Simulation summary

Within rev-vdW-DF2//r²SCAN+rVV10, the reaction O-ZnMe* + H2O → O-Zn(OH)* + CH4 (co-reactant's ligand exchange; following O-H* + ZnMe2 → O-ZnMe* + CH4; the grafted Zn is bonded to one O and one OH of the surface) on hydroxylated rutile SnO2(110), with 4.7 terminal OH and 4.7 bridging OH per nm² (1.29 nm² cell) (remark: r2SCAN+rVV10 missed its lab check on barriers; other bonds change too; sensitive to the slab's thickness) is found to have a reverse barrier (from the adsorbed products) of 1.38 eV.